Simulation summary

cubic diamond (carbon), substitutional Ni, charge 0, spin 1, about C3v symmetry, nucleus: C with 3 C at 1.51 Å and 1 Ni at 1.77 Å, 1.77 Å from the atom with the most spin by PBEsol on HSE06 geometries => isotropic ¹³C hyperfine coupling a -5.56 MHz, axial ¹³C hyperfine coupling b (A∥ = a + 2b) -0.40 MHz, net spin on the atom (in its Voronoi cell) -0.001 electrons
4H-carborundum, pair made of a Si-on-C antisite and Ti incorporated on the Si sublattice, 4H polytype, charge +3, spin 1/2, on the quasi-cubic site of C and the quasi-cubic site of Si, about Cs symmetry, nucleus: C with 4 Si at 1.87 to 1.90 Å, 3.74 Å from the atom with the most spin, mean of 2 alike by r2SCAN on HSE06 geometries (remark: the ground state is unsure; in a test radical the isotropic part was over 25% off the all-electron value) => isotropic ¹³C hyperfine coupling a 4.04 MHz, axial ¹³C hyperfine coupling b (A∥ = a + 2b) 1.59 MHz